Computed values

formula	space group	system	method	result
TaNbTiN3	Amm2	-	vdW-DF3-opt1	mean density of states in a window of roughly ±0.2 eV centred on E_F 0.486 states/eV per atom
YCo2SiAs	I4mm	-	rev-vdW-DF2	mean density of states in a window of roughly ±0.2 eV centred on E_F 0.696 states/eV per atom; spin polarization around the Fermi energy 29.58 %; maximum site-projected spin moment 0.429 μB
Ti₂WNi	Fm3̄m	+1% uniaxial strain along [001]	HSEsol+SOC	mean density of states in a window of roughly ±0.2 eV centred on E_F 0.306 states/eV per atom; mean Fermi speed 3.526 10⁵ m/s; elastic strain energy 1.092 meV/atom; σ_uniaxial (tensile > 0) 2.543 GPa
TaSi₂C₃	P3m1	on the lattice of TiSi2C3	r²SCAN	mean density of states in a window of roughly ±0.2 eV centred on E_F 0.333 states/eV per atom
InAlBSb3	P3m1	-	MS2	mean density of states in a window of roughly ±0.2 eV centred on E_F 0.069 states/eV per atom
HfWCu₄	F4̄3m	-	r²SCAN	mean density of states in a window of roughly ±0.2 eV centred on E_F 0.815 states/eV per atom; spin polarization around the Fermi energy -1.50 %; maximum site-projected spin moment 1.301 μB
Zr₂MoMg	P4/mmm	-	HISS	mean density of states in a window of roughly ±0.2 eV centred on E_F 0.682 states/eV per atom; mean Fermi speed 3.719 10⁵ m/s
BaRuIrGe₂	I4̄m2	-	PBEsol	mean density of states in a window of roughly ±0.2 eV centred on E_F 0.382 states/eV per atom; VRH shear modulus G 56.40 GPa; Hill Young's modulus E_H 137.3 GPa; second-order elastic constant C11 185.7 GPa; second-order elastic constant C12 75.30 GPa; second-order elastic constant C13 47.50 GPa